DFT results

monoclinic NbW2S3TeSe2 (space group Cm, No. 8) by HSEsol → electronic DOS in a window of about ±0.4 eV centered on the Fermi energy 0.234 states/eV per atom
tetragonal CeRu4Sn6 (space group I-42m, No. 121), (100)-oriented surface, film 10.3 angstroms in thickness by DFT-PBEsol → work function Φ 4.28 eV
MgNiIn (space group Pnma), (010) surface, 10.7 Å film by hybrid DFT (HSE06) → calculated VBM–CBM gap 0.00 eV
orthorhombic magnesium selenate (MgSeO4) (space group Pnma, No. 62), P at the O position (site 3 of 3), substitution level 1/32 by hybrid DFT (HSE06) → calculated largest spacing between adjacent energy levels near the Fermi level 2.463 eV, calculated energy gap between occupied and unoccupied states 2.463 eV, net spin magnetisation per cell 1 μ_B, largest local spin magnetic moment μ_spin 0.422 μ_B
trigonal ordered KPbAs0.5Sb0.5 (space group P3m1, No. 156), (11-20)-oriented surface, film 6.6 angstroms in thickness by MACE-MPA-0 (machine-learned potential) → surface energy γ 0.30 J/m²
tetragonal La5Cu4P4O4Cl2 (space group I4/mmm, No. 139), neutral antisite P on the Cl sublattice, 38-atom supercell, referenced to the pure elements by DFT-PBEsol (remark: doubtful: a missing or small moment may come from starting with too little spin, or none) → ΔEf 5.57 eV
La4Y4Sc (space group I4/mmm), (100) surface, 10.6 Å film by vdW-DF3-opt1 (remark: doubtful: it includes the strain energy of another functional's geometry) → surface energy γ 1.13 J/m²
TaPt2Si3, (010) film, about 9 Å thick (on the ordered crystal's own axes) by hybrid DFT (HSE06) → electronic DOS in a window of about ±0.2 eV centered on the Fermi energy 0.293 states/eV per atom
Ruddlesden–Popper NaLaTiO4, (100)-oriented surface, film 9.4 angstroms in thickness by mBEEF → IP 5.15 eV
orthorhombic Hf2ZrN4 (space group Cmcm, No. 63), neutral N monovacancy (next to 3 Hf and 2 Zr), 42-atom supercell by DFT-PBEsol (remark: doubtful) → net spin magnetisation per cell 0.093 μ_B, largest local spin magnetic moment μ_spin 0.003 μ_B
rhombohedral La2CoRhO6 (space group R-3, No. 148) by PET-OMat-S (machine-learned potential) → incompressibility 144 GPa
rhombohedral CaZnAsH (space group R-3m, No. 166), (11-20)-oriented surface, film 4.1 angstroms in thickness by DFT-PBEsol → IP 4.52 eV